* 2H-ScCuO2 (P63/mmc), Ca substituting for Sc, 1 in 8: PBEsol substitutional energy 2.89 eV
* PtPdAgAl (P4mm, No. 99), neutral Pd-on-Al antisite defect (Pd_Al), 32-atom cell, from the pure elements: PET-OMAD-S (machine-learned potential) E_form 2.04 eV
* Cr2Ir9Ni (P4/mmm, No. 123), neutral Cr vacancy (V_Cr), 48-atom cell: PBEsol density of states within about 0.4 eV of the Fermi energy 0.992 states/eV per atom, spin polarisation near the Fermi level 4.65 %, maximum local spin moment 0.979 μB
* MgSnGe2O6 (R3, No. 146), 2D form, 1 layer: rVV10 E_form -1.78 eV per atom
* HfTe (P-6m2), (11-20) surface, 5.5 Å film: TM density of states within about 0.2 eV of the Fermi energy 0.726 states/eV per atom
* LaBiFe2O6 (R32, No. 155): WC density of states within about 0.4 eV of the Fermi energy 0.544 states/eV per atom, spin polarisation near the Fermi level -50.80 %, maximum local spin moment 3.327 μB
* CaZn2Bi2 (P-3m1): r2SCAN average volume per atom 27.4 A^3/atom
* CrRh (110) (P4/mmm, No. 123), 5.5 Å film: r2SCAN+rVV10 net magnetization 1.78 μ_B/atom